## monolayer WSe₂ channel with an a-Ge₀.₉Ga₀.₁O₁.₉₅ dielectric
DFT-r2SCAN results
remark: a learned potential made the glass; this method failed its lab check
gate dielectric density: 3.535 g cm⁻³
insulator's high-frequency relative permittivity ε∞: 2.541